tetragonal Zn2Ni2La4BC (I4/mmm, #139) | r²SCAN | density of states within about 0.2 eV of the Fermi energy: 0.716 states/eV per atom
hexagonal AgCoNb (P63/mmc, #194) | GGA-PBEsol | density of states within about 0.2 eV of the Fermi energy: 1.312 states/eV per atom | spin polarization around the Fermi energy: -45.49 % | highest spin magnetic moment among all atomic sites: 1.135 μ_B
InSnBi (F-43m) | MS-B86bl | density of states within about 0.2 eV of the Fermi energy: 0.382 states/eV per atom | ⟨v_F⟩: 6.993 10⁵ m/s
tetragonal Au3Rh2 (I4/mmm, #139) | HSE | density of states within about 0.2 eV of the Fermi energy: 0.462 states/eV per atom | spin polarization around the Fermi energy: -46.07 % | highest spin magnetic moment among all atomic sites: 1.376 μ_B
ZrTiTe4 (P2/m), +2.4% biaxial strain in the (100) plane, other dimensions held | HSE06+D3(BJ) | density of states within about 0.2 eV of the Fermi energy: 0.241 states/eV per atom | E_strain: 11.13 meV per atom | mean in-plane normal stress in the tension-positive convention: 2.592 GPa
Ti2AgCuAl2 (P-6m2) | optB88-vdW | density of states within about 0.2 eV of the Fermi energy: 0.997 states/eV per atom
ScAlSi (P-62m) | r²SCAN | density of states within about 0.2 eV of the Fermi energy: 0.402 states/eV per atom
Pd5AgSi (P4/mmm) | optB88-vdW | density of states within about 0.2 eV of the Fermi energy: 0.435 states/eV per atom
tetragonal Co2MnMg (P4/mmm, #123), -1.5% isotropic strain within the (001) plane | r²SCAN | density of states within about 0.2 eV of the Fermi energy: 0.778 states/eV per atom | ⟨v_F⟩: 2.567 10⁵ m/s | spin polarization around the Fermi energy: -0.06 % | highest spin magnetic moment among all atomic sites: 2.547 μ_B | E_strain: 4.069 meV per atom | mean in-plane normal stress in the tension-positive convention: -3.583 GPa
monoclinic TiW3N4 (Pm, #6) | HSE | density of states within about 0.2 eV of the Fermi energy: 0.083 states/eV per atom
cubic Cd3Nb (Pm-3m, #221) | GGA-PBEsol | density of states within about 0.2 eV of the Fermi energy: 0.423 states/eV per atom | ⟨v_F⟩: 4.772 10⁵ m/s | direction-averaged Drude plasma frequency: 3.922 eV | bulk resistivity × MFP, directional mean: 17.77 10⁻¹⁶ Ω m²
HfZrCSe (R3m), on the lattice of HfZrCS | HSEsol+SOC | density of states within about 0.2 eV of the Fermi energy: 0.064 states/eV per atom